{"formula": "Al", "sg": "Fm-3m", "case": "free-standing 0.45 nm diameter [111] nanowire, 7 atoms per repeat, 300 K, current along the wire", "xc": "DFT (r2SCAN)", "remark": "not checked against measurements", "ballistic Landauer conductance [G₀]": 2.01, "Sharvin conductance per unit cross section GSh/A [×10¹⁵ S/m²]": 0.969, "ballistic G/A as a fraction of the bulk value": 0.689, "CRTA conductivity divided by the bulk value at identical τ": 0.606}
{"formula": "cyclo[C(CHCH3)CHCHCHCH] adsorbed on Rh(111)", "xc": "optB88-vdW//rev-vdW-DF2", "remark": "the same calculation in rev-vdW-DF2 missed its lab check", "binding energy to the surface (negative if bound) [eV]": -3.50, "energy of formation from CH4(g) and H2(g) [eV]": 4.72}
{"formula": "TiSi2-type TiGe2", "case": "r2SCAN structure, axes a < b < c", "xc": "r²SCAN + SOC + Boltzmann transport with a constant relaxation time", "remark": "the same calculation in r2SCAN missed its lab check on Hall coefficients for a constant mean free path; the mean Hall coefficient's sign depends on the scattering that is assumed", "low-field ordinary Hall constant at 295 K for a field applied along the a direction (positive if hole-like) [×10⁻¹⁰ m³/C]": -0.848, "ordinary low-field Hall coefficient RH for B ∥ b at 295 K (negative for electrons) [×10⁻¹⁰ m³/C]": -1.27, "weak-field ordinary Hall constant at 295 K for a c-axis field (positive if hole-like) [×10⁻¹⁰ m³/C]": -1.26, "295 K ordinary Hall coeff. (low field, avg. over directions, − for electrons, + for holes) [×10⁻¹⁰ m³/C]": -1.13}
{"formula": "Ga-Zn-O in the amorphous phase (Ga:Zn at. ratio 1:5)", "case": "O atom (bonded to 1 Ga and 3 Zn; 3.13 Å from the defect) at interstitial H (charge -1; as a hydroxyl; nearest metals Zn at 2.5 Å, Zn at 2.5 Å, Zn at 2.6 Å, Zn at 2.6 Å and Zn at 3.1 Å)", "xc": "DFT (r2SCAN)", "remark": "such values missed their lab check; a learned potential made the glass; metals trap two of the electrons, and in HSE06 such forms are almost never as stable as charge +1; includes a lasting rearrangement of the glass", "oxygen-17 quadrupolar coupling C_Q [MHz]": -2.60, "asymmetry parameter η of the electric field gradient tensor": 0.39}
{"formula": "gas-phase dissociative ionization e⁻ + MoCpH(CO)2 → MoH(CO)2 + Cp⁺ + 2 e⁻", "xc": "r²SCAN-D4//ωB97X-D3(BJ)", "remark": "not checked against measurements; a ground state's spin is unsure", "reaction threshold energy from thermochemistry at 0 K [eV]": 12.29}
{"formula": "Co(Me-amd)2 adsorbed on Co/Si-terminated CoSi(100) precovered with 6.4 Cl per nm²", "case": "1.56 nm² cell, Me-amd: N,N'-dimethylacetamidinate", "xc": "rev-vdW-DF2", "remark": "this method missed its lab check on clean surfaces", "binding energy to the surface (negative if bound) [eV]": -2.55}
{"formula": "the aqueous oxidation of the Si-Ge bond of SiH2(OH)-GeH3 (a cluster model of SiGe) by HO2⁻", "case": "3 further explicit waters, etchant at 1 mol/L, multistep oxidation", "xc": "DLPNO-CCSD(T)/CBS//B3LYP-D4 plus ωB97M-V/SMD solvation", "remark": "this method missed its lab check", "ΔGRC relative to isolated reactants (T = 25 °C) [kJ mol⁻¹]": -14.2, "Gibbs free energy of the first transition state (Si-O bond formation) relative to the separated reactants at 25 °C [kJ mol⁻¹]": 24.4, "free energy of the adduct intermediate relative to the isolated reactants at 25 °C [kJ mol⁻¹]": -3.2, "relative free energy ΔG of transition state 2 (H transfer accompanying Ge–O formation and rupture of Si–Ge and O–O) at 25 °C with the separated reactants taken as zero [kJ mol⁻¹]": 6.0, "ΔG of the product complex vs. separated reactants (25 °C) [kJ mol⁻¹]": -463.7}
{"formula": "amorphous HfO2 with 6.7 OH per nm²", "case": "H2O adsorbed on a full inhibitor layer of hexafluoroacetylacetone (enol) (bound by Hhfac + OH* → C5HO2F6* + H2O; 2.5 per nm²), 1.19 nm² cell", "xc": "r²SCAN+rVV10", "remark": "one patch of a glass that a learned potential made", "nearest-neighbor distance from the molecule's O to surface Hf [Å]": 2.29, "nearest-neighbor distance from the molecule's H to surface F [Å]": 2.06, "net Bader charge of the adsorbed molecule [e]": 0.05}
{"formula": "an O vacancy with added Cl near the interface of amorphous SiO2 on amorphous InGaZnO4 (model 2)", "case": "3.2 Å into the amorphous InGaZnO4 from interface 1", "xc": "HISS", "remark": "one site in one model; a nearby site is lower; a lower state of another sort isn't counted; a lower structure may be missing; not checked against measurements", "chlorine binding energy (positive when bound, relative to the free atom) for EF at the top of the valence band of amorphous InGaZnO4 [eV]": 0.99, "energy gain on capture of a free Cl atom (positive if bound), Fermi level at the centre of the a-InGaZnO4 gap [eV]": 2.77}
{"formula": "gaseous Al(SiCl2F)F2", "xc": "ωB97X-D3(BJ)", "electric dipole moment [D]": 0.28}
{"formula": "InMe3 adsorbed on amorphous Si2N2O with 1.7 NH2, 3.4 OH and 3.4 NH per nm²", "case": "coverage 0.85 per nm², intact", "xc": "RPBE-D3//r²SCAN+rVV10", "remark": "not checked against measurements; one small patch, and a learned potential made the glass; the surface is metastable, as it has a lower form", "ΔE_ads (negative means binding) [eV]": -0.81}
{"formula": "Si28B24N54C8H10 model of amorphous SiBCN with 8 at.% hydrogen", "case": "reaction Si-C + H2O → Si-OH + H-C of one molecule with one Si-C bond, at one 1.93 Å bond picked for a low transition state, with the attacked Si bonded to 3 N and 1 C, and the leaving C to 2 B and 2 Si at angles of 95°, 112° and 129° to the bond", "xc": "r²SCAN+rVV10", "remark": "not checked against measurements; the glass is a bond-switching model; this glass's gap and easiest reactions may be those of defects", "E(pre-reaction complex) − E(empty glass) − E(free molecule) [eV]": -0.73}